Simulation summary

NaCu2VO4 (I-42m, #121) was studied in r2SCAN, where its formation energy per atom equals -1.69 eV/atom. Within PBEsol, Y2PdIn (Fm-3m, #225) is found to have a formation energy per atom of -0.64 eV/atom. Ba3Ga2O5Cl2 (I213) was studied in r2SCAN, where its formation energy per atom equals -2.69 eV/atom. Within r2SCAN+rVV10, TlCrSn2Se6 (P-31m, #162) is found to have a formation energy per atom of -0.55 eV/atom. Within r2SCAN+D4, α-HIO3 is found to have a formation energy per atom of -0.51 eV/atom. When HIO3 (P212121) is measured, the formation enthalpy is -230.1 kJ/mol (single crystal, 298 K). Within r2SCAN, KLuZn2Ge2 (P-3m1, #164) is found to have a formation energy per atom of -0.43 eV/atom. CsBeP (C2/m, #12) was studied in r2SCAN, where its formation energy per atom equals -0.60 eV/atom. Within r2SCAN, ScCuZn2 (Fm-3m, #225) is found to have a formation energy per atom of -0.28 eV/atom.